First-principles data

crystal & symmetry & system & method & remark & result & experiment \\
\hline
trigonal Hg3SeTe5Zn3 & P3m1, no. 156 & ε_biax = +1.5% in the (0001) plane, all other strains zero & DFT-HSE06 & - & calculated electronic band gap 0.50 eV & - \\
RuFe & Cmmm & at 4 GPa & DFT-PBEsol & - & magnetization M 1.64 μB per atom & - \\
NbTe4W & - & two-dimensional crystal, biaxial strain ε_∥ = +3% & DFT-PBE & without LO-TO splitting & highest phonon wavenumber at q = 0 (without LO–TO splitting) 239 cm⁻¹ & - \\
MgGeO2 & P4mm & - & rev-vdW-DF2 & - & atomic volume 15.5 A^3/atom & - \\
hexagonal GeNi6Si2 & P-62m, no. 189 & - & SevenNet-0 (machine-learned potential) & - & atomic volume 11.5 A^3/atom & - \\
Re2MoS5Se & - & sheet & HSE06@PBE & - & calculated E_g^dir 1.100 eV & - \\
rhombohedral MoNbS4 & R3m, no. 160 & - & LAK & - & average DOS within approximately ±0.2 eV of the Fermi level 0.410 states/eV per atom & - \\
orthorhombic ordered Mg0.5Zn0.25Hg0.25S0.25Te0.75 & Pmm2, no. 25 & ε_biax = -1% in the (001) plane & HSE06@PBE & - & calculated E_g^dir 1.396 eV & - \\
Pb2ZrTiO6 & P4mm & -1% uniaxial strain along [001] & HSE03 & - & calculated E_g^dir 3.925 eV & - \\
trigonal HfS4Sn & P-3m1, no. 164 & uniaxial [11-20] strain of +1.6% & rev-vdW-DF2 & - & calculated E_g^dir 1.562 eV & - \\
rhombohedral manganese sulfide & R-3m, no. 166 & ε_biax = -1.2% in the (0001) plane & DFT-r2SCAN & - & highest spin magnetic moment among all atomic sites 4.256 μB & unstrained MnS (α, Fm-3m): ordered moment = 5 μB (for Mn, 4.2 K) \\
trigonal AuCrSe2 & P-3m1, no. 164 & - & PET-OMat-S (machine-learned potential) & - & C11 100.5 GPa; C12 66.51 GPa; C13 65.90 GPa; C33 98.15 GPa; C44 -21.30 GPa & - \\
rhombohedral LaO6RuSr2 & R-3, no. 148 & ε_biax = -3% in the (11-20) plane & PBE0@PBE & - & calculated electronic band gap 2.96 eV & - \\
trigonal Bi2Mg2Sr & P-3m1, no. 164 & - & DFT-r2SCAN & - & Hill shear modulus 25.84 GPa; VRH Young's modulus 62.94 GPa; C11 73.91 GPa; C12 22.23 GPa; C13 19.16 GPa & - \\
monoclinic ordered Zr0.25Ti0.75O2 & Cm, no. 8 & under 5 GPa pressure & DFT-PBE & - & atomic volume 12.5 A^3/atom & - \\
Zn5S3SeTe & Imm2 & - & DFT-PBEsol & - & atomic volume 21.5 A^3/atom & - \\
Rb2Ge2Cl3Br3 & P-4m2 & - & DFT-PBE & - & electron band mass 0.10 mₑ & - \\
Ni2In-type barium hydride & - & - & DFT-PBEsol & doubtful & calculated E_g^dir 2.417 eV & - \\
tetragonal GaNiZn2 & P4/mmm, no. 123 & ε_biax = +1.5% in the (001) plane & DFT-PBEsol & - & average DOS within approximately ±0.2 eV of the Fermi level 0.378 states/eV per atom & - \\
SnSiO4 & P2 & - & DFT-PBEsol & - & calculated E_g^dir 2.202 eV & - \\
tetragonal O2SeV2 & I41md, no. 109 & under 3 GPa pressure & DFT-PBEsol & - & a 5.513 Å; c lattice constant 8.751 Å; mass per unit volume 5.316 g/cm³; average distance from each atom to its closest neighbor 1.978 Å; d_min(V–first shell) 1.874 Å; longest V bond length in the first coordination shell 1.877 Å & - \\
monoclinic tin(IV) fluoride & P2/c, no. 13 & - & PBE0 & - & calculated electronic band gap 6.32 eV & - \\
trigonal ordered In0.5Ga0.5P0.5Sb0.5 & P3m1, no. 156 & - & PET-OMAD-S (machine-learned potential) & - & atomic volume 26.9 A^3/atom & - \\
rhombohedral ordered CdSe0.2Te0.8 & R3m, no. 160 & ε_biax = -3.6% in the (0001) plane, all other strains zero & DFT-PBEsol & - & electron band mass 0.06 mₑ & - \\
WMoSeTe2S & P3m1 & +1.5% biaxial strain in the (0001) plane & DFT (LDA) & - & hole effective mass (harmonic mean over directions) 0.961 mₑ & - \\
triclinic NbO5Ta & P1, no. 1 & ordered P1 structure with 33% unlike-atom pairs & DFT-HSE06 & doubtful: it includes the strain energy of another functional's geometry & energy difference ΔE with respect to the Pm ordered configuration -10.72 meV per atom & - \\
orthorhombic Nb2P4TaW & Amm2, no. 38 & - & PET-OMat-S (machine-learned potential) & - & Hill shear modulus 128.4 GPa; VRH Young's modulus 316.3 GPa; Poisson's ratio (Voigt–Reuss–Hill average) 0.232; longitudinal sound velocity v_l (polycrystalline) 6.418 km/s; polycrystalline shear wave velocity 3.792 km/s; elastic-constant Debye temperature T_D 499.7 K & - \\
orthorhombic Al3AsP2 & Imm2, no. 44 & - & DFT-PBEsol & - & calculated E_g^dir 1.445 eV & - \\
trigonal zinc sulfide & P3m1, no. 156 & ε_biax = -2% in the (0001) plane & DFT-PBEsol & - & electron band mass 0.17 mₑ & unstrained ZnS (phase not stated): electron mass = 0.28 m_e (at Γ) \\
trigonal Mn2Sb2Te5 & P-3m1, no. 164 & uniaxially strained by +1.5% along [11-20], zero transverse strain & PBE+D3(BJ) & - & average DOS within approximately ±0.2 eV of the Fermi level 0.257 states/eV per atom; electron spin polarization in an energy window around E_F 12.07 %; highest spin magnetic moment among all atomic sites 4.152 μB; strain energy 1.138 meV per atom; applied uniaxial stress (σ > 0 for tension) 1.020 GPa & - \\
trigonal ordered In0.5Sc0.5N & P3m1, no. 156 & - & DFT-PBEsol & without LO-TO splitting & highest phonon wavenumber at q = 0 (without LO–TO splitting) 619 cm⁻¹ & - \\
hexagonal NbS8Ti2W & P-6m2, no. 187 & - & PBE+D3(BJ) & - & E_form -1.16 eV/atom & - \\